DFT results

DFT (r2SCAN) gives Sr₂PtP₂ (C2/m) a mean Bader basin volume V_Bader of Sr of 19.1 Å³, a mean Bader basin volume V_Bader of Pt of 26.2 Å³ and a mean Bader basin volume V_Bader of P of 27.4 Å³.
DFT (r2SCAN) gives La₃IrGa₃Sn₂ (P6̄2m) a mean Bader basin volume V_Bader of La of 23.5 Å³, a mean Bader basin volume V_Bader of Ir of 25.9 Å³, a mean Bader basin volume V_Bader of Ga of 20.2 Å³ and a mean Bader basin volume V_Bader of Sn of 33.1 Å³.
r²SCAN+rVV10 predicts that Ba₄Ga₂O (P2₁/m) has a mean Bader basin volume V_Bader of Ba of 34.9 Å³, a mean Bader basin volume V_Bader of Ga of 47.1 Å³ and a mean Bader basin volume V_Bader of O of 17.8 Å³.
DFT (r2SCAN) gives Sc₂HfZr₆ (C2/m) a mean Bader basin volume V_Bader of Sc of 14.1 Å³, a mean Bader basin volume V_Bader of Hf of 28.4 Å³ and a mean Bader basin volume V_Bader of Zr of 25.7 Å³.
r²SCAN+rVV10 gives RbCaSbS4 (P21/m) a mean Bader basin volume V_Bader of Rb of 28.4 Å³, a mean Bader basin volume V_Bader of Ca of 14.2 Å³, a mean Bader basin volume V_Bader of Sb of 17.7 Å³ and a mean Bader basin volume V_Bader of S of 34.5 Å³.
r²SCAN+rVV10 gives C₈H₅BrO₄ (P1̄) a mean Bader basin volume V_Bader of C of 8.8 Å³, a mean Bader basin volume V_Bader of H of 4.0 Å³, a mean Bader basin volume V_Bader of O of 15.7 Å³ and a mean Bader basin volume V_Bader of Br of 34.0 Å³.
DFT (r2SCAN) predicts that YTiAs2 (R-3m) has a mean Bader basin volume V_Bader of Y of 15.1 Å³, a mean Bader basin volume V_Bader of Ti of 11.0 Å³ and a mean Bader basin volume V_Bader of As of 28.3 Å³.
r²SCAN+rVV10 predicts that Hg₂Cr₂O₈·H₂O (C2/c) has a mean Bader basin volume V_Bader of Hg of 18.3 Å³, a mean Bader basin volume V_Bader of Cr of 7.2 Å³, a mean Bader basin volume V_Bader of O of 14.8 Å³ and a mean Bader basin volume V_Bader of H of 2.1 Å³.
DFT (r2SCAN) gives Au₃Ga₂Bi (Pmmn) a mean Bader basin volume V_Bader of Au of 23.5 Å³, a mean Bader basin volume V_Bader of Ga of 14.5 Å³ and a mean Bader basin volume V_Bader of Bi of 24.8 Å³.
DFT (r2SCAN) predicts that Ba₂Mg₄ZnIn₃ (P4̄m2) has a mean Bader basin volume V_Bader of Ba of 30.9 Å³, a mean Bader basin volume V_Bader of Mg of 10.8 Å³, a mean Bader basin volume V_Bader of Zn of 34.6 Å³ and a mean Bader basin volume V_Bader of In of 50.8 Å³.
DFT (r2SCAN) gives PdAuIn4 (P4/mmm) a mean Bader basin volume V_Bader of Pd of 22.2 Å³, a mean Bader basin volume V_Bader of Au of 26.3 Å³ and a mean Bader basin volume V_Bader of In of 21.8 Å³.
r²SCAN+rVV10 gives MgHgSe₂ (Pna2₁) a mean Bader basin volume V_Bader of Mg of 6.8 Å³, a mean Bader basin volume V_Bader of Hg of 26.8 Å³ and a mean Bader basin volume V_Bader of Se of 38.1 Å³.
DFT (r2SCAN) gives BaPt₂Si₂ (C2/m) a mean Bader basin volume V_Bader of Ba of 27.6 Å³, a mean Bader basin volume V_Bader of Pt of 24.6 Å³ and a mean Bader basin volume V_Bader of Si of 17.8 Å³.
DFT (r2SCAN) predicts that Sr2IrZn3Ge4 (P-4m2) has a mean Bader basin volume V_Bader of Sr of 18.4 Å³, a mean Bader basin volume V_Bader of Ir of 24.8 Å³, a mean Bader basin volume V_Bader of Zn of 16.3 Å³ and a mean Bader basin volume V_Bader of Ge of 21.8 Å³.
DFT (r2SCAN) gives YRhF₇ (P2₁/c) a mean Bader basin volume V_Bader of Y of 11.8 Å³, a mean Bader basin volume V_Bader of Rh of 10.4 Å³ and a mean Bader basin volume V_Bader of F of 14.1 Å³.
DFT (r2SCAN) gives MgZnSi (F4̄3m) a mean Bader basin volume V_Bader of Mg of 6.3 Å³, a mean Bader basin volume V_Bader of Zn of 18.6 Å³ and a mean Bader basin volume V_Bader of Si of 30.8 Å³.
DFT (r2SCAN) gives Hf₂FeB₂ (P4/mbm) a mean Bader basin volume V_Bader of Hf of 12.0 Å³, a mean Bader basin volume V_Bader of Fe of 13.8 Å³ and a mean Bader basin volume V_Bader of B of 11.6 Å³.
DFT (r2SCAN) gives BaRhZn (P6̄m2) a mean Bader basin volume V_Bader of Ba of 27.4 Å³, a mean Bader basin volume V_Bader of Rh of 28.5 Å³ and a mean Bader basin volume V_Bader of Zn of 20.2 Å³.
DFT (r2SCAN) gives Sr₂ScF₇ (P2₁/c) a mean Bader basin volume V_Bader of Sr of 15.8 Å³, a mean Bader basin volume V_Bader of Sc of 8.1 Å³ and a mean Bader basin volume V_Bader of F of 13.8 Å³.
DFT (r2SCAN) predicts that KZn₄As₂P (P4/mmm) has a mean Bader basin volume V_Bader of K of 22.4 Å³, a mean Bader basin volume V_Bader of Zn of 14.3 Å³, a mean Bader basin volume V_Bader of As of 32.8 Å³ and a mean Bader basin volume V_Bader of P of 22.9 Å³.
r²SCAN+rVV10 predicts that Cs8Au3HBr4 (R-3m) has a mean Bader basin volume V_Bader of Cs of 41.2 Å³, a mean Bader basin volume V_Bader of Au of 50.0 Å³, a mean Bader basin volume V_Bader of H of 28.0 Å³ and a mean Bader basin volume V_Bader of Br of 48.2 Å³.
DFT (r2SCAN) predicts that NiCu₂ (Pnma) has a mean Bader basin volume V_Bader of Ni of 11.2 Å³ and a mean Bader basin volume V_Bader of Cu of 11.0 Å³.
DFT (r2SCAN) gives Ce2Zn6Ge3 (P-62m) a mean Bader basin volume V_Bader of Ce of 21.7 Å³, a mean Bader basin volume V_Bader of Zn of 16.0 Å³ and a mean Bader basin volume V_Bader of Ge of 22.4 Å³.
DFT (r2SCAN) predicts that Cs₃ScF₆ (P4/mnc) has a mean Bader basin volume V_Bader of Cs of 36.0 Å³, a mean Bader basin volume V_Bader of Sc of 8.1 Å³ and a mean Bader basin volume V_Bader of F of 17.2 Å³.